First-principles data

* Cl on O's site in amorphous In-Ga-Zn oxide (In:Ga:Zn = 1:2:1): HISS (remark: a learned potential made the glass; not checked against measurements; the sites that gave a value needn't be typical) standard deviation over sites of the Fermi level, counted upwards from the conduction band minimum, at which the ion takes two electrons and parts into a neutral O vacancy and a distant ion (charge +1) 0.42 eV